Simulation summary

formula & space group & case & functional & remark & ¹³⁹La isotropic hyperfine coupling constant [MHz] & anisotropic ¹³⁹La hyperfine coupling constant b (A∥ = a + 2b) [MHz] \\
\hline
hexagonal La2O3 & P-3m1 & Sn on La's site, charge 0, spin 1/2, about C3v symmetry, nucleus: La with 7 O at 2.38 to 2.76 Å, 5.33 Å from the atom with the most spin, mean of 3 alike & HSE06 & this charge is never the stable one; the isotropic part lacks core polarization & 7.51 & 0.17 \\